Calculated properties

Ba2LaIn2Bi4 (C2/m) | r2SCAN+rVV10 | field gradient Vzz (Ba): -1.75 ×10²¹ V/m² | field gradient's asymmetry (Ba): 0.43 | quadrupole coupling size (Ba): 9.97 MHz | highest NQR line (Ba): 5.14 MHz | field gradient Vzz (La): 6.57 ×10²¹ V/m² | field gradient's asymmetry (La): 0.26